DFT results

| compound | space group | functional | remark | bulk modulus K [GPa] |
|---|---|---|---|---|
| InAlY2Br8 | #2 | rVV10 | - | 16 |
| Cd3BeSeTe3 | #25 | PBEsol | - | 48 |
| PbAuNi2 | #225 | r²SCAN | - | 143 |
| Ag3LiBa4P4 | #44 | MACE-MPA-0 (machine-learned potential) | - | 50 |
| Pb2Pt | #225 | PBEsol | - | 84 |
| VMo2WC4 | #25 | PBEsol | - | 361 |
| Ni6Y2B | #225 | SevenNet-l3i5 (machine-learned potential) | doubtful: the cell is unstable against strain in DFT | 139 |
| Ag3Au2 | #12 | EAM (force field) | - | 129 |
| Hg2Cd2Se3Te | #6 | Stillinger-Weber (force field) | - | 50 |
| BiAgMg | #129 | PBEsol | - | 54 |
| CaCo2Si2N | I4/mmm | MACE-MPA-0 (machine-learned potential) | - | 129 |
| PbRhMnTi | #216 | HSEsol | - | 203 |
| ZnK2MgH2F4 | #139 | PET-MAD-S 1.6 (machine-learned potential) | - | 48 |
| LaNaTe2 | #166 | HSE06 | - | 28 |
| CrTi3N4 | #221 | BEEF-vdW | - | 260 |
| AgPtMo6 | #200 | PBEsol | - | 268 |